formula; system; theory; remark; result
H₂* → 2 H* on Cp-precovered Ru(0001) (2.5 Cp/nm²); surface cell area 1.59 nm²; optB88-vdW//rev-vdW-DF2; "the same calculation in rev-vdW-DF2 missed its lab check on clean surfaces' barriers; an adsorbed state may be short-lived; the top lies below the separated reactants or products"; activation barrier relative to the adsorbed reactant -0.02 eV
reaction Mo(N(CH3)2)4* → Mo(N(CH3)2)3* + N(CH3)2* on Mo(111); -; RPBE//rev-vdW-DF2; the top lies below the separated reactants or products; "activation barrier relative to the adsorbed reactant -0.04 eV; saddle-point energy with respect to the gaseous reactant -0.45 eV"